Computed values

beta-Ga2O3 (C2/m) containing 3.2×10²¹ tantalum atoms per cubic centimeter in place of 8.33% of its gallium atoms, neutral dopants periodically arranged on C_s sites with 6-fold oxygen coordination, undoped lattice constants from r2SCAN, SOC omitted | HSE06 on r²SCAN geometries (remark: this method missed its lab check; dopant states pin the Fermi level, so the carrier count is an estimate) | optical effective mass along a (undoped host with as many electrons in rigid bands): 0.517 m_e | optical effective mass along b (undoped host with as many electrons in rigid bands): 0.490 m_e | optical effective mass normal to a and b (undoped host with as many electrons in rigid bands): 0.490 m_e